According to RPBE, the (120) surface of Pd2B (Pnnm) has an E_vac − E_F of 4.8 eV.
At the r2SCAN meta-GGA level, the (110) surface of TaNb3 (Fm-3m) shows an E_vac − E_F of 4.6 eV.